Relaxed structures from a DFT study of Gd on Ge's site in Ge4SeS3 (P-1)

They can include metastable forms and reference structures, such as a clean host or a free molecule. Learned potentials proposed many of the starting structures, and made any amorphous part.

A periodic cell (GdGe31S24Se8, charge +1), relaxed in r2SCAN+rVV10 with forces of up to 0.12 eV/Å left:
64
Lattice="2.3529 -11.3034 -0.0003 -11.5463 -0.0593 -0.0006 -3.515 2.8268 -10.6645" pbc="T T T"
Ge -1.155 -7.336 -9.493
Ge -6.895 -7.381 -9.424
Ge -10.394 -4.58 -9.442
Ge -8.022 -1.77 -9.43
Ge -11.486 1.045 -9.378
Ge -5.706 1.041 -9.373
Ge -2.202 -1.783 -9.34
Ge -4.506 -4.658 -9.233
S -9.276 -7.827 -9.118
S -3.509 -7.842 -9.11
S -10.408 -2.154 -9.116
S -4.581 -2.226 -9.077
S -13.868 0.605 -9.065
S -8.088 0.646 -9.082
S -12.738 -5.004 -9.045
S -6.952 -4.98 -8.994
Se -0.636 -7.719 -6.97
S -9.929 -4.99 -7.033
S -5.165 0.615 -7.019
S -10.947 0.677 -7.019
Se -6.414 -7.787 -6.935
S -4.015 -5.078 -6.905
Se -7.527 -2.121 -6.932
Se -1.702 -2.068 -6.857
Ge -9.663 -7.41 -6.773
Ge -3.91 -7.467 -6.719
Ge -5.001 -1.79 -6.73
Ge -10.761 -1.703 -6.732
Ge -8.581 1.016 -6.716
Ge -2.814 0.98 -6.704
Ge -7.485 -4.618 -6.641
Gd -1.314 -4.863 -6.246
Ge -5.282 -3.926 -4.08
Ge -3.031 -1.114 -4.059
Ge -9.892 -9.541 -3.981
Ge -4.183 -9.523 -3.982
Ge -7.691 -6.793 -3.963
Ge -8.861 -1.076 -3.989
Ge -1.923 -6.803 -3.861
Ge -11.036 -3.87 -3.879
S -2.86 -3.57 -3.798
Se -6.353 -0.735 -3.756
S -7.53 -9.183 -3.661
S -1.786 -9.137 -3.686
Se -10.951 -6.412 -3.741
Se -5.176 -6.425 -3.745
S -8.727 -3.504 -3.692
Se -12.093 -0.766 -3.75
S -5.754 -3.538 -1.688
S -3.454 -0.707 -1.67
S -4.629 -9.17 -1.595
S 1.158 -9.147 -1.603
S -8.076 -6.352 -1.574
S -2.308 -6.335 -1.584
S -0.009 -3.487 -1.606
S -9.252 -0.689 -1.598
Ge -2.413 -3.899 -1.387
Ge -7.009 -9.58 -1.293
Ge -1.226 -9.6 -1.302
Ge -8.132 -3.925 -1.305
Ge -5.82 -1.128 -1.282
Ge -10.439 -6.801 -1.19
Ge -4.713 -6.76 -1.241
Ge -11.62 -1.098 -1.247

A periodic cell (GdGe31S24Se8, charge +1), relaxed in r2SCAN+rVV10 with forces of up to 0.23 eV/Å left:
64
Lattice="2.3529 -11.3034 -0.0003 -11.5463 -0.0593 -0.0006 -3.515 2.8268 -10.6645" pbc="T T T"
Gd -12.286 -7.701 -9.775
Ge -6.92 -7.37 -9.459
Ge -2.339 -1.689 -9.469
Ge -4.517 -4.607 -9.381
Ge -8.039 -1.76 -9.407
Ge -10.234 -4.562 -9.348
Ge -5.745 0.978 -9.343
Ge -11.528 1.053 -9.31
S -3.444 -7.942 -9.155
S -12.588 -4.998 -9.156
S -6.914 -4.987 -9.072
S -10.401 -2.162 -9.085
S -4.662 -2.19 -9.082
S -8.14 0.634 -9.067
S -9.376 -7.829 -9.035
S -13.949 0.766 -9.043
S -3.939 -5.051 -7.061
Se -6.379 -7.776 -6.988
S -9.753 -4.998 -6.965
Se -1.797 -2.069 -6.998
S -10.995 0.649 -6.978
S -5.218 0.631 -6.963
Se -0.648 -7.703 -6.869
Se -7.532 -2.144 -6.913
Ge -3.809 -7.463 -6.816
Ge -1.574 -4.625 -6.803
Ge -7.373 -4.664 -6.683
Ge -10.837 -1.759 -6.732
Ge -5.018 -1.77 -6.688
Ge -8.612 1.018 -6.713
Ge -9.69 -7.385 -6.614
Ge -2.872 1.082 -6.621
Ge -8.816 -1.179 -4.053
Ge -4.089 -9.533 -3.967
Ge -11.059 -3.958 -3.981
Ge -5.312 -3.883 -3.997
Ge -3.135 -1.114 -3.98
Ge -9.927 -9.521 -3.878
Ge -1.889 -6.766 -3.905
Ge -7.676 -6.722 -3.95
Se -5.162 -6.399 -3.759
Se -12.143 -0.764 -3.773
S -7.532 -9.158 -3.678
S -8.694 -3.564 -3.664
S -2.945 -3.506 -3.69
Se -6.333 -0.756 -3.733
S -1.739 -9.162 -3.561
Se -10.924 -6.454 -3.616
S -4.646 -9.175 -1.585
S -8.012 -6.354 -1.56
S -2.315 -6.306 -1.557
S -5.775 -3.541 -1.609
S -0.042 -3.468 -1.59
S -9.262 -0.705 -1.639
S -3.465 -0.724 -1.592
S 1.245 -9.212 -1.46
Ge -6.962 -9.581 -1.434
Ge -11.649 -1.188 -1.389
Ge -8.153 -3.929 -1.295
Ge -2.468 -3.886 -1.311
Ge -1.19 -9.644 -1.183
Ge -4.695 -6.714 -1.245
Ge -5.851 -1.141 -1.237
Ge -10.346 -6.813 -1.1

A periodic cell (GdGe31S24Se8, charge +1), relaxed in r2SCAN+rVV10 with forces of up to 0.17 eV/Å left:
64
Lattice="2.3529 -11.3034 -0.0003 -11.5463 -0.0593 -0.0006 -3.515 2.8268 -10.6645" pbc="T T T"
Ge -1.133 -7.302 -9.568
Ge -5.787 1.063 -9.489
Ge -10.299 -4.602 -9.367
Ge -13.754 -1.82 -9.421
Ge -8.059 -1.779 -9.441
Ge -11.465 0.982 -9.371
Ge -6.9 -7.43 -9.296
Ge -4.531 -4.565 -9.256
S -3.538 -7.772 -9.223
S -9.204 -7.86 -9.098
S -12.703 -4.981 -9.08
S -10.422 -2.196 -9.079
S -4.614 -2.218 -9.096
S -13.857 0.6 -9.096
S -8.143 0.645 -9.095
S -6.923 -5.002 -9.014
S -5.202 0.682 -7.109
Se -0.611 -7.756 -7.042
S -9.81 -5.013 -7
S -3.985 -5.011 -7.004
S -10.954 0.618 -6.999
Se -6.356 -7.812 -6.913
Se -7.547 -2.12 -6.943
Se -1.761 -2.105 -6.91
Ge -3.828 -7.43 -6.802
Ge -9.672 -7.418 -6.703
Ge -1.58 -4.62 -6.697
Ge -10.803 -1.777 -6.693
Ge -5.048 -1.696 -6.704
Ge -8.58 0.939 -6.709
Ge -2.826 1.032 -6.748
Ge -7.458 -4.626 -6.614
Ge -4.06 -9.567 -4.067
Ge -1.842 -6.826 -4.05
Ge -11.099 -3.881 -3.986
Ge -5.254 -3.899 -3.974
Ge -8.884 -1.115 -3.974
Ge -9.929 -9.508 -3.864
Ge -7.659 -6.802 -3.94
Ge -3.117 -1.119 -3.863
Se -10.905 -6.404 -3.786
Se -5.135 -6.424 -3.777
Se -6.365 -0.776 -3.772
S -1.704 -9.207 -3.719
S -8.722 -3.517 -3.689
Se -12.162 -0.734 -3.7
S -7.514 -9.192 -3.601
S -2.888 -3.548 -3.614
S -4.469 -9.204 -1.649
S -2.223 -6.479 -1.619
S -8.028 -6.333 -1.59
S -5.796 -3.574 -1.621
S 0.005 -3.49 -1.593
S -9.25 -0.72 -1.584
S 1.162 -9.042 -1.516
S -3.555 -0.747 -1.507
Ge -6.94 -9.637 -1.267
Ge -4.628 -6.785 -1.308
Ge -10.404 -6.714 -1.269
Ge -2.34 -3.954 -1.273
Ge -8.176 -3.929 -1.333
Ge -5.903 -1.187 -1.261
Ge -11.63 -1.135 -1.238
Gd -1.552 -9.339 -0.954

A periodic cell (GdGe71S54Se18, charge +1), relaxed in r2SCAN+rVV10:
144
Lattice="6.8548 8.5378 -10.6638 6.9353 8.5062 10.6651 10.3842 -8.4173 -10.6642" pbc="T T T"
Ge 14.55 1.175 -17.397
Ge 14.336 -0.957 -14.715
Ge 16.548 1.784 -14.709
Ge 13.119 4.711 -14.631
Ge 18.857 4.78 -14.643
S 16.678 -0.589 -14.365
Se 13.263 2.18 -14.421
S 15.496 5.046 -14.297
S 21.225 5.153 -14.341
S 13.914 -0.627 -12.287
S 16.139 2.124 -12.277
S 10.336 2.222 -12.252
S 12.607 5.028 -12.267
S 18.387 5.09 -12.259
S 11.487 -3.451 -12.249
Ge 13.743 1.788 -11.954
Ge 10.219 4.64 -11.984
Ge 11.437 -1.06 -11.928
Ge 16.04 4.646 -11.94
Ge 12.535 7.442 -11.934
Ge 18.301 7.514 -11.909
Ge 10.482 -7.339 -9.434
Ge 12.825 -4.569 -9.377
Ge 9.298 -1.662 -9.44
Ge 11.636 1.148 -9.355
Ge 8.146 3.975 -9.415
Ge 13.892 3.999 -9.416
Ge 19.729 4.031 -9.437
Ge 10.458 6.776 -9.362
Ge 16.212 6.829 -9.379
Ge 22.014 6.853 -9.369
Ge 15.034 -1.67 -9.282
Ge 17.406 1.218 -9.248
S 10.434 -4.917 -9.087
S 12.733 -2.104 -9.091
S 9.251 0.746 -9.071
S 11.524 3.563 -9.075
S 17.319 3.563 -9.093
S 8.074 6.385 -9.075
S 13.833 6.415 -9.074
S 19.623 6.442 -9.088
S 10.335 9.198 -9.082
S 16.121 9.241 -9.105
S 21.897 9.274 -9.092
S 15.017 0.767 -9.023
S 7.563 -4.961 -7.024
Se 9.795 -2.084 -6.96
S 6.371 0.697 -7.021
S 12.135 0.726 -6.984
S 5.211 6.348 -7.005
S 10.981 6.374 -6.998
S 16.76 6.396 -7.028
Se 13.202 9.274 -6.95
Se 8.613 3.575 -6.925
Se 14.377 3.628 -6.921
Se 7.434 9.222 -6.941
Se 18.981 9.287 -6.948
Ge 9.934 -4.615 -6.722
Ge 6.486 -1.708 -6.748
Ge 12.284 -1.679 -6.69
Ge 8.744 1.05 -6.697
Ge 5.362 3.95 -6.709
Ge 11.115 3.975 -6.702
Ge 16.888 4.01 -6.694
Ge 7.587 6.695 -6.7
Ge 13.347 6.744 -6.701
Ge 19.135 6.763 -6.723
Ge 9.939 9.6 -6.706
Ge 15.703 9.697 -6.744
Ge 14.483 1.114 -6.623
Ge 8.476 -1.082 -3.954
Ge 5.059 1.824 -3.984
Ge 10.802 1.898 -3.962
Ge 16.578 1.924 -3.959
Ge 13.034 4.669 -3.952
Ge 18.82 4.674 -3.966
Ge 15.473 7.566 -3.951
Ge 11.909 10.298 -3.961
Ge 14.262 13.214 -3.979
Ge 14.219 -0.982 -3.941
Ge 7.237 4.634 -3.874
Ge 9.622 7.579 -3.879
Ge 17.687 10.294 -3.948
Se 5.203 -0.704 -3.761
Se 16.729 -0.6 -3.752
Se 4.012 4.935 -3.76
Se 8.654 10.675 -3.761
Se 14.418 10.692 -3.754
Se 10.969 -0.635 -3.737
S 7.42 2.207 -3.656
S 13.178 2.26 -3.667
S 18.95 2.269 -3.681
Se 9.746 5.047 -3.694
Se 15.554 5.042 -3.734
S 12.025 7.9 -3.65
S 16.633 13.562 -3.682
S 17.857 7.896 -3.619
S 2.278 -0.675 -1.612
S 8.056 -0.658 -1.594
S 13.821 -0.585 -1.582
S 4.539 2.111 -1.616
S 10.325 2.204 -1.591
S 16.095 2.232 -1.594
S 12.644 5.064 -1.583
S 14.956 7.886 -1.595
S 11.521 10.743 -1.599
S 13.769 13.538 -1.614
S 6.785 4.988 -1.521
S 9.167 7.952 -1.524
Ge 2.159 1.736 -1.331
Ge 7.939 1.774 -1.309
Ge 13.707 1.838 -1.308
Ge 4.451 4.511 -1.261
Ge 12.559 7.491 -1.304
Ge 9.154 10.337 -1.262
Ge 14.894 10.305 -1.262
Ge 11.389 13.153 -1.324
Ge 13.697 15.947 -1.268
Ge 10.268 4.622 -1.236
Ge 16.034 4.645 -1.247
Gd 6.475 7.683 -0.956
Ge 10.438 6.88 1.117
Ge 5.844 1.098 1.223
Ge 11.648 1.142 1.226
Ge 8.122 3.95 1.186
Ge 13.976 3.96 1.279
Ge 12.812 9.647 1.282
S 8.011 6.431 1.438
S 5.763 3.526 1.575
S 11.589 3.557 1.563
S 13.872 6.39 1.555
S 10.41 9.268 1.575
S 12.703 12.059 1.583
S 8.688 3.56 3.564
Se 10.909 6.421 3.63
S 2.95 3.469 3.657
S 7.557 9.175 3.664
Se 9.787 12.065 3.723
Se 5.187 6.363 3.759
Ge 11.054 3.904 3.913
Ge 7.709 6.755 3.853
Ge 5.319 3.801 3.955
Ge 9.964 9.548 3.952
Ge 9.633 7.422 6.69

A periodic cell (GdGe31S24Se8, charge +1), relaxed in HSE06:
64
Lattice="2.3529 -11.3034 -0.0003 -11.5463 -0.0593 -0.0006 -3.515 2.8268 -10.6645" pbc="T T T"
Ge -1.136 -7.298 -9.546
Ge -5.797 1.063 -9.477
Ge -10.309 -4.597 -9.367
Ge -13.762 -1.812 -9.419
Ge -8.076 -1.775 -9.432
Ge -11.469 0.983 -9.374
Ge -6.913 -7.412 -9.288
S -3.539 -7.771 -9.221
Ge -4.557 -4.559 -9.244
S -9.203 -7.858 -9.093
S -12.709 -4.977 -9.078
S -10.434 -2.195 -9.07
S -4.618 -2.225 -9.092
S -13.86 0.605 -9.092
S -8.15 0.646 -9.09
S -6.94 -4.99 -9.012
S -5.205 0.681 -7.115
Se -0.621 -7.754 -7.032
S -9.816 -5.011 -7.009
S -3.989 -5.007 -7.014
S -10.959 0.621 -7.013
Se -6.367 -7.808 -6.914
Se -7.562 -2.114 -6.939
Se -1.775 -2.102 -6.915
Ge -3.846 -7.416 -6.809
Ge -2.834 1.03 -6.752
Ge -9.677 -7.409 -6.705
Ge -1.59 -4.618 -6.708
Ge -10.817 -1.77 -6.694
Ge -5.059 -1.696 -6.706
Ge -8.591 0.942 -6.715
Ge -7.47 -4.624 -6.622
Ge -4.046 -9.562 -4.056
Ge -1.837 -6.833 -4.042
Ge -11.09 -3.886 -3.979
Ge -5.249 -3.898 -3.965
Ge -8.868 -1.125 -3.969
Ge -7.647 -6.811 -3.94
Ge -3.106 -1.127 -3.852
Ge -9.911 -9.51 -3.849
Se -10.898 -6.41 -3.781
Se -5.125 -6.425 -3.784
Se -6.351 -0.774 -3.769
S -1.698 -9.207 -3.721
S -8.721 -3.522 -3.68
Se -12.151 -0.739 -3.699
S -7.5 -9.196 -3.601
S -2.886 -3.554 -3.614
S -4.468 -9.207 -1.655
S -2.219 -6.476 -1.622
S -8.024 -6.331 -1.6
S -5.794 -3.579 -1.623
S 0.008 -3.493 -1.599
S -9.245 -0.718 -1.591
S 1.183 -9.051 -1.509
S -3.543 -0.752 -1.502
Ge -6.937 -9.636 -1.274
Ge -4.614 -6.795 -1.319
Ge -10.389 -6.728 -1.275
Ge -2.337 -3.953 -1.281
Ge -8.168 -3.934 -1.338
Ge -5.882 -1.193 -1.269
Ge -11.619 -1.14 -1.243
Gd -1.536 -9.349 -0.978

A periodic cell (GdGe31S24Se8, net moment 1 μB), relaxed in HSE06:
64
Lattice="2.3529 -11.3034 -0.0003 -11.5463 -0.0593 -0.0006 -3.515 2.8268 -10.6645" pbc="T T T"
Ge -1.113 -7.284 -9.549
Ge -5.789 1.066 -9.466
Ge -10.288 -4.604 -9.372
Ge -13.758 -1.832 -9.415
Ge -8.06 -1.797 -9.424
Ge -11.466 0.987 -9.365
Ge -6.895 -7.382 -9.293
Ge -4.545 -4.564 -9.26
S -3.525 -7.762 -9.225
S -9.193 -7.848 -9.099
S -12.713 -4.967 -9.08
S -10.428 -2.197 -9.074
S -4.622 -2.221 -9.101
S -13.86 0.604 -9.098
S -8.148 0.645 -9.098
S -6.948 -4.974 -9.007
S -5.205 0.654 -7.1
Se -0.625 -7.752 -7.04
S -9.832 -5.005 -7.005
S -4.005 -5.01 -7.024
S -10.958 0.609 -7.003
Se -6.367 -7.803 -6.921
Se -7.572 -2.123 -6.916
Se -1.781 -2.116 -6.901
Ge -3.835 -7.413 -6.808
Ge -2.838 1.024 -6.758
Ge -9.672 -7.4 -6.707
Ge -1.582 -4.638 -6.694
Ge -10.814 -1.796 -6.691
Ge -5.058 -1.736 -6.7
Ge -8.591 0.938 -6.729
Ge -7.463 -4.641 -6.599
Ge -4.045 -9.556 -4.053
Ge -1.841 -6.822 -4.048
Ge -11.099 -3.87 -4.001
Ge -5.267 -3.878 -3.985
Ge -8.878 -1.121 -3.974
Ge -7.65 -6.791 -3.943
Ge -3.117 -1.136 -3.863
Ge -9.904 -9.504 -3.848
Se -10.903 -6.398 -3.796
Se -5.13 -6.407 -3.793
Se -6.356 -0.768 -3.759
S -1.694 -9.201 -3.734
S -8.718 -3.517 -3.683
Se -12.156 -0.738 -3.692
S -7.499 -9.183 -3.611
S -2.887 -3.553 -3.623
S -4.459 -9.202 -1.65
S -2.213 -6.489 -1.619
S -8.02 -6.332 -1.591
S -5.802 -3.585 -1.624
S -0.001 -3.498 -1.597
S -9.25 -0.721 -1.586
S 1.191 -9.045 -1.51
S -3.553 -0.766 -1.5
Ge -6.933 -9.635 -1.274
Ge -4.618 -6.777 -1.314
Ge -10.392 -6.715 -1.276
Ge -2.352 -3.957 -1.28
Ge -8.177 -3.929 -1.33
Ge -5.891 -1.202 -1.257
Ge -11.631 -1.15 -1.234
Gd -1.523 -9.355 -0.967

A periodic cell (GdGe31S24Se8, charge +1), relaxed in DD-RSH-CAM:
64
Lattice="2.3529 -11.3034 -0.0003 -11.5463 -0.0593 -0.0006 -3.515 2.8268 -10.6645" pbc="T T T"
Ge -1.139 -7.297 -9.56
Ge -5.796 1.062 -9.485
Ge -10.306 -4.599 -9.372
Ge -13.764 -1.812 -9.429
Ge -8.078 -1.776 -9.442
Ge -11.469 0.982 -9.38
Ge -6.918 -7.417 -9.289
S -3.541 -7.772 -9.222
Ge -4.552 -4.559 -9.242
S -9.21 -7.858 -9.093
S -12.709 -4.974 -9.081
S -10.437 -2.196 -9.073
S -4.621 -2.223 -9.093
S -13.862 0.606 -9.098
S -8.152 0.647 -9.094
S -6.941 -4.99 -9.013
S -5.204 0.683 -7.115
Se -0.625 -7.752 -7.034
S -9.817 -5.011 -7.006
S -3.987 -5.006 -7.007
S -10.958 0.62 -7.012
Se -6.371 -7.807 -6.907
Se -7.563 -2.112 -6.939
Se -1.777 -2.099 -6.915
Ge -3.844 -7.417 -6.803
Ge -2.832 1.028 -6.75
Ge -9.678 -7.41 -6.697
Ge -1.586 -4.619 -6.703
Ge -10.814 -1.771 -6.69
Ge -5.057 -1.694 -6.698
Ge -8.588 0.94 -6.711
Ge -7.469 -4.625 -6.616
Ge -4.049 -9.56 -4.064
Ge -1.839 -6.831 -4.05
Ge -11.093 -3.885 -3.983
Ge -5.25 -3.895 -3.969
Ge -8.87 -1.123 -3.974
Ge -9.911 -9.511 -3.854
Ge -7.65 -6.81 -3.945
Ge -3.106 -1.129 -3.858
Se -10.896 -6.413 -3.781
Se -5.125 -6.425 -3.785
Se -6.35 -0.775 -3.769
S -1.698 -9.208 -3.731
S -8.722 -3.521 -3.681
Se -12.146 -0.742 -3.7
S -7.501 -9.195 -3.602
S -2.885 -3.555 -3.615
S -4.469 -9.206 -1.656
S -2.218 -6.474 -1.623
S -8.021 -6.33 -1.597
S -5.794 -3.581 -1.618
S 0.01 -3.495 -1.594
S -9.242 -0.718 -1.588
S 1.188 -9.054 -1.508
S -3.536 -0.757 -1.503
Ge -6.939 -9.634 -1.266
Ge -4.614 -6.793 -1.311
Ge -10.387 -6.73 -1.267
Ge -2.338 -3.951 -1.274
Ge -8.17 -3.931 -1.332
Ge -5.878 -1.192 -1.26
Ge -11.617 -1.14 -1.234
Gd -1.538 -9.348 -0.978

A periodic cell (GdGe31S24Se8, net moment 1 μB), relaxed in DD-RSH-CAM:
64
Lattice="2.3529 -11.3034 -0.0003 -11.5463 -0.0593 -0.0006 -3.515 2.8268 -10.6645" pbc="T T T"
Ge -1.116 -7.283 -9.563
Ge -5.788 1.063 -9.474
Ge -10.287 -4.604 -9.376
Ge -13.758 -1.832 -9.424
Ge -8.061 -1.798 -9.433
Ge -11.465 0.985 -9.371
Ge -6.898 -7.389 -9.294
Ge -4.543 -4.563 -9.257
S -3.527 -7.764 -9.226
S -9.198 -7.848 -9.1
S -12.713 -4.965 -9.083
S -10.431 -2.196 -9.078
S -4.624 -2.219 -9.102
S -13.863 0.605 -9.103
S -8.151 0.645 -9.102
S -6.949 -4.975 -9.009
S -5.205 0.656 -7.099
Se -0.63 -7.752 -7.042
S -9.832 -5.007 -7.002
S -4.003 -5.008 -7.017
S -10.959 0.608 -7.001
Se -6.372 -7.803 -6.914
Se -7.574 -2.119 -6.914
Se -1.783 -2.112 -6.9
Ge -3.834 -7.414 -6.802
Ge -2.836 1.021 -6.755
Ge -9.674 -7.403 -6.7
Ge -1.578 -4.638 -6.689
Ge -10.811 -1.797 -6.686
Ge -5.055 -1.734 -6.693
Ge -8.59 0.933 -6.724
Ge -7.463 -4.64 -6.593
Ge -4.048 -9.554 -4.063
Ge -1.842 -6.821 -4.056
Ge -11.101 -3.867 -4.004
Ge -5.268 -3.874 -3.988
Ge -8.881 -1.118 -3.978
Ge -9.905 -9.505 -3.853
Ge -7.652 -6.79 -3.946
Ge -3.116 -1.136 -3.867
Se -10.899 -6.4 -3.799
Se -5.129 -6.407 -3.795
Se -6.354 -0.769 -3.76
S -1.694 -9.203 -3.742
S -8.719 -3.515 -3.684
Se -12.151 -0.741 -3.693
S -7.499 -9.183 -3.613
S -2.885 -3.554 -3.626
S -4.461 -9.2 -1.652
S -2.213 -6.486 -1.62
S -8.018 -6.331 -1.588
S -5.801 -3.587 -1.619
S 0.001 -3.5 -1.591
S -9.248 -0.722 -1.582
S 1.195 -9.049 -1.509
S -3.546 -0.771 -1.498
Ge -6.934 -9.634 -1.268
Ge -4.619 -6.774 -1.308
Ge -10.39 -6.717 -1.27
Ge -2.353 -3.954 -1.274
Ge -8.179 -3.926 -1.325
Ge -11.629 -1.15 -1.225
Ge -5.886 -1.202 -1.248
Gd -1.526 -9.355 -0.967
